DFT results

* orthorhombic LaIr2Al3 (space group Cmcm), Ir_Al⁰ (9-fold site), 24-atom cell, μi = μi(pure element): PET-OMat-S (machine-learned potential) energy of formation 0.85 eV
* tetragonal YPdAl5 (space group P4/mmm), v_Pd⁰, 28-atom cell, μi = μi(pure element): SCAN (remark: doubtful: it includes the strain energy of another functional's geometry) energy of formation 3.65 eV
* tetragonal LiSr2CuO4 (space group P4/mmm), Cu_Li⁰, 32-atom cell, μi = μi(pure element): r²SCAN energy of formation 1.90 eV
* trigonal HfOsAs (space group P31m), v_Os⁰, 27-atom cell, μi = μi(pure element): HSE06 (remark: doubtful: it includes the strain energy of another functional's geometry) energy of formation 0.21 eV
* cubic MgPd2Ga (space group Fm-3m), Pd_Mg⁰, 32-atom cell, μi = μi(pure element): r²SCAN energy of formation 0.82 eV
* monoclinic HfZr4Nb2N7 (space group Cm), v_N⁰ (site 4 of 7), 42-atom cell, μi = μi(pure element): mBEEF (remark: doubtful: it includes the strain energy of another functional's geometry) energy of formation 2.17 eV
* In2GaAlP4 (space group Amm2), neutral Ga interstitial, 32-atom cell, from the pure elements: vdW-DF2 energy of formation 3.21 eV
* Mg2Zn4S3Se3 (space group Cm), neutral S vacancy (site 1 of 3), 24-atom cell, from the pure elements: PBEsol energy of formation 3.79 eV
* tetragonal Ca2Ni4ZnP3 (space group P-4m2), v_P⁰ (5-fold site), 30-atom cell, μi = μi(pure element): HSE06 (remark: doubtful: it includes the strain energy of another functional's geometry) energy of formation 2.68 eV
* orthorhombic potassium calcium chloride (KCaCl3) (space group Cmcm), v_Ca⁰, 30-atom cell, μi = μi(pure element): LDA (remark: doubtful: it includes the strain energy of another functional's geometry) energy of formation 9.54 eV
* orthorhombic RhPtAl2 (space group Cmmm), Al_Pt⁰, 32-atom cell, μi = μi(pure element): PBEsol energy of formation 2.12 eV
* LaBSiO5 stillwellite (space group P3_1), He_i⁰, 24-atom cell, μi = μi(pure element): LAK (remark: doubtful: it includes the strain energy of another functional's geometry) energy of formation 1.01 eV
* monoclinic In4Al2N3P3 (space group Cm), v_In⁰ (next to 1 N and 3 P), 36-atom cell, μi = μi(pure element): SG4 (remark: doubtful: it includes the strain energy of another functional's geometry) energy of formation 2.14 eV
* tetragonal ScZn2Ge (space group P4/mmm), Zn_Sc⁰, 32-atom cell, μi = μi(pure element): r²SCAN energy of formation 3.28 eV
* Pb4S3Se (space group Pmmm), neutral Pb interstitial, 32-atom cell, from the pure elements: HSE06 (remark: doubtful: it includes the strain energy of another functional's geometry) energy of formation 2.95 eV
* PbPdO2 (space group Imma), neutral Pb vacancy, 32-atom cell, from the pure elements: LDA (remark: doubtful: it includes the strain energy of another functional's geometry) energy of formation 3.65 eV
* monoclinic Sc2C3N6 (space group C2/m), v_N⁰ (site 2 of 3), 33-atom cell, μi = μi(pure element): PBEsol energy of formation 2.87 eV
* In2Ga3Al3P8 (space group Pm), neutral Al vacancy (site 1 of 3), 32-atom cell, from the pure elements: r2SCAN+rVV10 energy of formation 5.08 eV
* Ba2Pd4SnSb3 (space group P-4m2), neutral Ba vacancy, 30-atom cell, from the pure elements: PBEsol energy of formation 3.89 eV
* tetragonal LaYPd6 (space group P4/mmm), Y_Pd⁰ (next to 8 Pd and 4 Y), 32-atom cell, μi = μi(pure element): HSE06 (remark: doubtful: it includes the strain energy of another functional's geometry) energy of formation 0.85 eV
* monoclinic In4Ga4Se7Te (space group Pm), v_In⁰ (site 3 of 4), 32-atom cell, μi = μi(pure element): r2SCAN+D3(BJ) energy of formation 2.66 eV
* orthorhombic Y7Au2Te2 (space group Imm2), v_Te⁰ (8-fold site), 33-atom cell, μi = μi(pure element): TM (remark: doubtful: it includes the strain energy of another functional's geometry) energy of formation 4.44 eV
* cubic Cu7Ge (space group Fm-3m), v_Ge⁰, supercell size: 32 atoms, chemical potential limit: Ge-rich: PET-MAD-S 1.6 (machine-learned potential) energy of formation 0.90 eV
* Nb2WSe2Te4 (space group P3m1), neutral Se vacancy (site 2 of 2), 36-atom cell, from the pure elements: LDA (remark: doubtful: it includes the strain energy of another functional's geometry) energy of formation 4.12 eV